When As2 Ga3 In1 P2(010) [Cm] (film 10.0 angstroms in thickness) is calculated with PBEsol, the computed smallest valence-to-conduction band gap at the same k-point is 1.060 eV.
When Cd1 Se5 Sn4(110) [I4/m] (film 13.2 angstroms in thickness) is calculated with PBEsol, the computed smallest valence-to-conduction band gap at the same k-point is 0.530 eV.
We ran HISS+SOC on Te1 Ti1(100) [Pnma] (film 10.1 angstroms in thickness) (remark: doubtful) and found that its computed smallest valence-to-conduction band gap at the same k-point is 0.498 eV.
When Al2 As1 In3 Sb4 [C2] is calculated with r²SCAN+SOC, the computed smallest valence-to-conduction band gap at the same k-point is 0.612 eV.
When ordered Rb₀.₅Na₂.₅As [Immm] is calculated with TASK, the computed smallest valence-to-conduction band gap at the same k-point is 1.097 eV.
When Br2 Sr2 Te1(112̄0) [P3̄m1] (film 4.7 angstroms in thickness) is calculated with r2SCAN, the computed smallest valence-to-conduction band gap at the same k-point is 3.458 eV.
When Al1 Mg2 Na1 S4(100) [I4̄2m] (film 6.0 angstroms in thickness) is calculated with r²SCAN+rVV10, the computed smallest valence-to-conduction band gap at the same k-point is 2.559 eV.
When the (11-20) surface of InAl3N2As2 [P3m1] (7.3 Å film) is calculated with HSE12s, the computed smallest valence-to-conduction band gap at the same k-point is 1.248 eV.